Computed values

Crystal	Space group	Case	Functional	Remark	Result
β-ZrF4(100) surface	-	reaction Zr* + F* + Al(CH3)3(g) → Zr(CH3)* + AlF(CH3)2(g) at a top Zr atom (originally bonded to 6 F), 1.54 nm² cell	ωB97M-V//r²SCAN+rVV10	not checked against measurements	reaction energy of the ligand's uptake 0.24 eV
Zn-Zr co-doped wurtzite AlN with 16.7% Zn and 16.7% Zr on the cation sites	-	(0001) film at +3% biaxial strain, one quasi-random Al32Zn8Zr8N48 cell	r²SCAN	not checked against measurements	longitudinal sound speed along c at open circuit 8.02 km/s
hexagonal NbB2	-	r2SCAN structure	HSE06 + Boltzmann transport with a constant mean free path	the same calculation in r2SCAN missed its lab check	ordinary weak-field Hall coefficient at 295 K (negative if electron-like) (field along a) -1.44 ×10⁻¹⁰ m³/C; ordinary weak-field Hall coefficient at 295 K (negative if electron-like) (field along c) -0.735 ×10⁻¹⁰ m³/C; ordinary weak-field Hall coefficient at 295 K (negative if electron-like) (averaged over directions) -1.20 ×10⁻¹⁰ m³/C
t-Hf0.5Zr0.5O2 (110) slab in vacuum (P42/nmc, 2 cation layers)	-	indexed on a 3.6 × 3.6 × 5.2 Å cell, Hf and Zr in alternate planes, in-plane lattice relaxed, with areas as cut, bare, held to its symmetry	PBEsol on r²SCAN+rVV10 geometries	not checked against measurements; the film left that phase as it relaxed, and what it became depends on the search	excess energy per surface area (mean of both faces, relative to the crystal) 2.640 J/m²; energy relative to the bulk monoclinic (P21/c) phase 2267.2 meV per cation; magnitude of the difference between its faces' vacuum levels 0.01 eV
the aqueous reaction Si(OCH3)3(CH2CH2CH3) + H2O → Si(OH)(OCH3)2(CH2CH2CH3) + CH3OH	-	undissociated molecules at 1 mol/L in pure water, no explicit solvent	DLPNO-CCSD(T)/CBS//B3LYP-D4 plus ωB97M-V/SMD solvation	checked against only a few measurements	Gibbs energy of reaction at 25 °C -8.0 kJ/mol
bare CoSi2(111) slab whose topmost trilayer is Si–Co–Si	-	C atom (bonded to 2 H, O and C) of intact adsorbed EtOH, coverage 0.91 per nm²	RPBE ΔSCF on r²SCAN+rVV10 geometries	its lab check passed, but had no case like this	core-level C 1s binding energy (from the Fermi level, calibrated to one measured line) 286.78 eV
SiGe:Sb (F-43m, N_Sb = 8.7×10²⁰ cm⁻³, 3.7% of Ge sites)	-	ordered alloy, periodic array of neutral dopants, at the undoped r2SCAN lattice, no spin-orbit coupling	TASK on r²SCAN geometries	not checked against measurements	band velocity relative to the undoped band's (corrected for the array's band folding, at the Fermi surface) 1; spectral weight kept by the unfolded band (at the Fermi surface) 98 %; share of the band on Sb (at the Fermi surface) 5.0 %; share of the band on the replaced atom before doping (at the Fermi surface) 2.0 %
borophosphosilicate glass (BPSG) with 3 B and 2 P atoms per 14 Si atoms (Si28B6P4O75 cell)	-	reaction P-O + H2 → P-H + H-O of one molecule with one P-O bond, at one 1.58 Å bond picked for a low transition state, with the attacked P bonded to 4 O, and the leaving O to 1 P and 1 Si at an angle of 122° to the bond, at the transition state	r²SCAN+rVV10	the glass is a bond-switching model; the highest of 3 saddles; the H passes by way of another atom; a higher saddle may lie on the way	imaginary wavenumber with the rest of the glass held still 78 cm-1; distance from the attacked P to the leaving O 1.57 Å; distance from the attacked P to the molecule's attacking H 2.77 Å; distance from the molecule's attacking H to the transferred H 0.89 Å; distance from the leaving O to the transferred H 3.33 Å
substitutional hydrogen on an oxygen site (H_O) in amorphous InGaZnO4	-	charge +1, with H bonded to Ga at 1.62 Å, In at 2.21 Å, and 2.58 Å from the nearest O	r²SCAN	a learned potential made the glass; this method's wavenumbers just missed their lab check	highest harmonic wavenumber of H 1650 cm-1; Bader charge of H -0.42 e
amorphous Al2O3 with 7.2 OH per nm²	-	C atom (bonded to 2 H, C and Ga; one of 3 alike) of intact adsorbed GaEt3, coverage 0.90 per nm²	r²SCAN on r²SCAN+rVV10 geometries	one small patch, and a learned potential made the glass; the surface is metastable, as it has a lower form	Bader charge of C (ground state) -0.32 e; Bader charge of C (with the core hole, counting its charge) -1.15 e; adsorbate's gain of Bader electrons with the core hole (which overstates the charge transfer) 0.10; range of the initial-state C 1s shifts over the like atoms (highest less lowest) 0.24 eV
CoSi	P213	B on Si's site	RPBE + defect scattering theory	not checked against measurements; only the initial slope, as a whole at.% may add far less; may not be converged with the cell's size	residual resistivity in the dilute limit 61.2 μΩ cm per at.%
amorphous In-Zn-O with In:Zn = 1:3	-	In atom (bonded to 5 O; 2.20 Å from the defect) at an O vacancy (charge +2; the missing O was bonded to 2 In and 2 Zn; nearest metals In at 2.2 Å, Zn at 2.5 Å, Zn at 2.5 Å, In at 2.7 Å and In at 3.2 Å)	LAK on r²SCAN geometries	such values missed their lab check, which had only other elements; a learned potential made the glass	quadrupole coupling C_Q of ¹¹⁵In 258 MHz
clean RuAl(110)	-	Si atom (bonded to 3 H and N) of intact adsorbed SiH3(NEt2), coverage 1.00 per nm²	RPBE ΔSCF on r²SCAN+rVV10 geometries	its lab check passed, but had no case like this; at best metastable, as a reacted form is lower; the hole is probably overscreened in this small cell; a charge-transfer final state, so the main line may lie higher	core-level Si 2p3/2 binding energy (from the Fermi level, calibrated to one measured line) 101.34 eV
SiO2(101) surface (α-cristobalite) bearing 4.9 OH/nm² as single silanols	-	reaction O-Hf(OEt)3* + H2O → O-Hf(OH)(OEt)2* + EtOH (co-reactant's ligand exchange; following O-H* + Hf(OEt)4 → O-Hf(OEt)3* + EtOH; the grafted Hf is bonded to one O and one OH of the surface), 1.63 nm² cell	r²SCAN+rVV10	-	Bader charge of the reacting Hf atom at the transition state 2.69 e
Hf2Si	I4/mcm	randomly placed Si atoms on Hf sites, 6.2 per 100 lattice sites, or 9% of the Hf sites	PBEsol	-	density 11.1 g/cm³; volume change from the perfect crystal with as many sites (uncertain by 0.5 points or more) -1.7 %
the reaction Sc(N(CH3)2)3* + H* → Sc(N(CH3)2)2* + HN(CH3)2* on Al/Sc-terminated Al3Sc(111)	-	-	optB88-vdW//rev-vdW-DF2	this method puts whole depositions too far uphill	reaction energy (each species adsorbed separately) 0.39 eV
SiO2 on Si0.75Ge0.25(001) with the in-plane lattice parameter of the Si0.75Ge0.25 fixed to that of Si	-	Si dangling bond (backed by two Si and one Ge, a centre of the Pb family) near the interface, 0.9 Å into the Si0.75Ge0.25 from interface 1, total charge -1, reaction: Si-H + H in a bond of the channel → bare Si + H2	r²SCAN + transition-state theory with a kT/h prefactor	one path at one site in one model; the bonds that change differ from those named; the products have a lower arrangement; the same calculation in HSE06 missed its lab check	log10 of the zero-point-corrected reverse rate per second (at 125 °C) 4.7; log10 of the zero-point-corrected reverse rate per second (at 400 °C) 8.3
wurtzite GaN with Zn on 16.7% of the cation sites and Hf on 16.7% of the cation sites	-	(0001) film at 0% biaxial strain, one quasi-random Ga32Zn8Hf8N48 cell	r²SCAN+rVV10	this method missed its lab check	optical permittivity perpendicular to c 5.91; optical permittivity along c 6.10
gas-phase dissociative electron attachment e⁻ + BMe2(NHtBu) → BMe2⁻ + NHtBu	-	-	r²SCAN-D4//ωB97X-D3(BJ)	not checked against measurements	thermochemical threshold energy at 0 K 5.28 eV
gaseous Ru(allyl)2	-	name: bis(allyl)ruthenium	r²SCAN-D4//ωB97X-D3(BJ)	not checked against measurements; a ground state's spin is unsure	vertical ionization energy 6.95 eV; adiabatic ionization energy 6.52 eV; adiabatic electron affinity 1.15 eV
wz-GaN with Sc on 41.7% of all cation sites, ordered into alternate cation layers along c	-	stress-free, Ga28Sc20N48 cell, single domain	r²SCAN+rVV10	not checked against measurements	elastic constant C11 277 GPa; elastic constant C12 128 GPa; elastic constant C13 122 GPa; elastic constant C33 232 GPa; elastic constant C44 61 GPa
180° ferroelectric domain wall lying in the (10-10) plane of wurtzite ZnS	-	the zigzag inversion boundary IDB*, at +2% biaxial strain across the polar axis	r²SCAN+rVV10	not checked against measurements; small changes of the gap are unreliable	calculated band gap (of a single domain, on the supercell's k-mesh) 2.67 eV; calculated band gap (with the walls, on the supercell's k-mesh) 2.65 eV; valence band edge relative to a single domain's 0.03 eV; conduction band edge relative to a single domain's 0.01 eV
Σ31 (7-32)[11-2] symmetric tilt grain boundary in rock-salt TiN	-	-	RPBE	not checked against measurements	grain boundary energy 2.286 J/m²
isolated W adatom on Ru(0001) under 3% biaxial compressive strain	-	-	RPBE	the same calculation in r2SCAN+rVV10 missed its lab check on metal adatoms	adsorption energy from the free atom (negative if bound) -6.061 eV
otherwise clean Si(001)-2×1 in which one C atom replaces the first atom's dimer partner	-	reaction H* + H* → H2(g) (recombinative desorption) at neighbouring atoms of two dimers in one row (Si-H and Si-H), 2.36 nm² cell	rev-vdW-DF2//r²SCAN+rVV10	not checked against measurements	reaction energy (to the separated products) 1.41 eV; reaction energy (to the adsorbed products, before desorption) 1.42 eV; desorption energy of the gaseous product -0.02 eV
(110) slab in vacuum with 10 cation layers cleaved from bulk rock-salt MgO (space group Fm-3m)	-	2×2 cell, with 2 × (O replaced by NH) on each face per 50 Å² cell	r²SCAN+rVV10	not checked against measurements	surface energy (mean of both faces, relative to the crystal and free NH3 and H2O at 0 K) 3.54 J/m²; energy relative to the bulk rock salt (Fm-3m) phase and free NH3 and H2O at 0 K 547.9 meV per cation; energy change from the bare film (per O replaced by NH, taking up NH3 and giving off H2O, negative if favorable) 1.295 eV
amorphous In-Zn-O with In:Zn = 1:2	-	Zn atom (neighbours O at 1.95, 1.97, 2.02 and 2.03 Å; H at 1.68 Å; nearest metal Zn at 2.84 Å; 1.68 Å from the defect) at interstitial H (charge 0; as H on metal; nearest metals Zn at 1.7 Å, In at 2.4 Å, Zn at 2.8 Å, In at 2.9 Å and Zn at 3.1 Å)	HSE06 on r²SCAN geometries	a learned potential made the glass; the structure isn't a minimum in HSE06; the isotropic part lacks core polarization; this form is never the stable one in HSE06	isotropic ⁶⁷Zn hyperfine coupling -68.1 MHz; principal ⁶⁷Zn hyperfine value (smallest in size) -44.5 MHz; principal ⁶⁷Zn hyperfine value (middle in size) -71.6 MHz; principal ⁶⁷Zn hyperfine value (largest in size) -88.3 MHz
dimer-reconstructed Si(100)-(2×1) surface with each dimer atom capped by one I	-	etch step (*Si)2(*SiI)SiI + HI(g) → (*Si)2SiI2 + *SiHI (HI breaking the Si-Si dimer bond), 1.18 nm² cell	HSE06-D3(BJ)//r²SCAN+rVV10 with a ωB97M-V cluster correction	not checked against measurements; includes the strain of a crowded layer	adsorption energy before reaction (negative if bound) -0.24 eV; reaction energy (from the separated reactants to the product) 1.30 eV
amorphous Si:H at 10 at.% H concentration (cell composition H12Si108)	-	one H2 molecule	rev-vdW-DF2 on r²SCAN+rVV10 geometries	not checked against measurements; a learned potential made the glass	solution energy at the lowest site (from the free gas, negative if bound, median over 5 cells) -0.01 eV
ZrN	Fm-3m	Ta on Zr's site	RPBE on r²SCAN geometries	not checked against measurements	solution energy (against bulk Ta and bulk Zr) 1.74 eV
one added water molecule (whole or as two hydroxyls) in amorphous In-Ga oxide (In:Ga = 1:2)	-	at a site beside a void where it rests at charge 0 as two hydroxyls, with O bonded to Ga at 1.97 Å, In at 2.20 Å, In at 2.64 Å, and O bonded to Ga at 1.90 Å, Ga at 1.97 Å, Fermi level at the conduction band minimum, against water vapour	HSE06 (relaxed in HSE06)	a learned potential made the glass; not checked against measurements, and a related check on crystals missed; without dispersion; one site in one model	formation energy (charge 0) -0.79 eV
gas-phase reaction TaBr5 + H2O → TaBr4(OH) + HBr	-	-	transition-state theory on ωB97M(2)//PBE0-D3(BJ)	not checked against measurements; the barrier from the reactants' complex may be much higher	log10 of the rate per molecule in s⁻¹ under 100 Pa of the co-reactant (200 °C) 1.0; log10 of the rate per molecule in s⁻¹ under 100 Pa of the co-reactant (300 °C) 1.3; log10 of the rate per molecule in s⁻¹ under 100 Pa of the co-reactant (400 °C) 1.5